Relaxed structures from a DFT study of the aqueous equilibrium [TeO(OH)2(H2O)2] + C2H5NO2 ⇌ [TeO(C2H5NO2)(OH)2(H2O)] + H2O; ligand, in any protonation state: glycinate

They can include metastable forms and fragments. Learned potentials proposed many of the starting structures.

A dissolved species (2 C, 7 H, 1 N, 5 O and 1 Te atoms, singlet), relaxed in B3LYP-D4 in a continuum of water:
16
pbc="F F F"
Te 0.297 2.135 -0.386
N 0.298 -1.598 -0.165
C -1.181 -1.645 -0.101
C -1.79 -0.443 0.627
O -1.016 0.518 0.957
O -3.011 -0.49 0.854
H 0.718 -1.609 0.773
H 0.666 -2.41 -0.675
H -1.566 -1.666 -1.131
H -1.493 -2.57 0.403
O 1.614 3.491 -1.033
O 0.958 0.704 -1.367
O 1.4 1.942 1.258
H 0.626 -0.708 -0.663
H 2.493 3.09 -1.168
H 0.985 1.26 1.818

A dissolved species (2 C, 9 H, 1 N, 6 O and 1 Te atoms, singlet), relaxed in B3LYP-D4 in a continuum of water:
19
pbc="F F F"
Te -0.889 1.237 -0.971
N 0.785 -1.306 1.496
C 2.125 -0.781 1.138
C 2.208 -0.347 -0.331
O 3.308 0.108 -0.71
O 1.167 -0.482 -1.042
H 0.527 -2.105 0.904
H 0.041 -0.557 1.373
H 2.338 0.081 1.786
H 2.878 -1.556 1.333
O -1.268 1.542 -2.972
O -0.964 0.738 1.078
O -1.807 -0.481 -1.299
O -2.557 2.235 -0.536
H 0.765 -1.625 2.472
H -2.078 1.104 -3.285
H -1.869 0.584 1.399
H -1.79 -1.014 -0.484
H -2.921 2.624 -1.351

A dissolved species (2 C, 9 H, 1 N, 6 O and 1 Te atoms, singlet), relaxed in B3LYP-D4 in a continuum of water:
19
pbc="F F F"
Te 0.404 1.309 -0.689
N -1.376 -0.306 -0.094
C -1.624 -0.719 1.296
C -0.586 -1.693 1.859
O -0.836 -2.185 2.982
O 0.449 -1.95 1.168
H -1.246 -1.126 -0.695
H -2.204 0.179 -0.453
H -2.613 -1.197 1.386
H -1.635 0.175 1.938
O 2.061 2.383 -1.076
O 1.572 -0.18 -0.297
O 0.255 1.93 1.186
O 0.537 0.102 -3.033
H 1.086 -0.898 0.25
H 0.493 0.751 -3.755
H 1.035 1.665 1.708
H 1.404 -0.324 -3.132
H 2.825 2.084 -0.55

A dissolved species (2 C, 5 H, 1 N, 4 O and 1 Te atoms, singlet), relaxed in B3LYP-D4 in a continuum of water:
13
pbc="F F F"
Te 1.67 -0.17 -0.604
N -0.007 -1.192 0.852
C -1.219 -0.38 0.787
C -0.897 1.071 0.463
O 0.274 1.321 -0.09
O -1.7 1.968 0.675
H -0.169 -2.155 0.549
H 0.38 -1.221 1.8
H -1.802 -0.408 1.719
H -1.865 -0.745 -0.027
O 2.533 1.314 -1.664
O 0.807 -0.96 -2.02
H 1.995 1.557 -2.441

A dissolved species with 12 outer waters (2 C, 31 H, 1 N, 17 O and 1 Te atoms, singlet), relaxed in B3LYP-D4 in a continuum of water:
52
pbc="F F F"
Te -0.306 0.66 -0.398
N 0.095 -2.469 1.689
C -1.35 -2.77 1.795
C -2.213 -1.523 1.605
O -1.639 -0.392 1.606
O -3.444 -1.706 1.468
H 0.425 -1.798 2.413
H 0.654 -3.325 1.769
H -1.61 -3.514 1.031
H -1.562 -3.202 2.783
O 0.601 1.513 -1.927
O 0.327 -1.088 -0.639
O 1.217 1.186 0.852
H 0.296 -2.009 0.757
H 1.545 1.202 -2.11
H 1.245 0.594 1.65
O -1.373 -2.611 -2.116
H -0.744 -2.154 -1.503
H -0.808 -2.843 -2.886
O -1.636 4.124 0.156
H -1.035 4.185 -0.619
H -1.046 3.878 0.899
O 3.086 0.759 -2.457
H 3.491 0.98 -1.584
H 2.953 -0.217 -2.438
O 2.257 -1.867 -2.276
H 1.56 -1.571 -1.621
H 2.823 -2.487 -1.792
O 0.56 -3.045 -4.121
H 0.806 -3.972 -4.259
H 1.25 -2.685 -3.512
O 3.816 1.516 0.083
H 2.885 1.389 0.393
H 4.34 0.879 0.592
O -1.021 1.234 3.769
H -0.689 2.049 3.33
H -1.419 0.715 3.037
O 1.165 -0.294 3.189
H 1.911 -0.261 3.807
H 0.443 0.256 3.589
O 0.099 3.298 2.226
H 0.637 2.636 1.727
H 0.73 3.939 2.584
O -2.167 0.035 -2.08
H -2.018 -0.926 -2.253
H -2.981 0.072 -1.513
O 0.102 4.196 -2.057
H 0.911 4.675 -1.824
H 0.356 3.241 -2.04
O -4.305 0.159 -0.373
H -5.144 -0.155 -0.742
H -4.078 -0.489 0.34
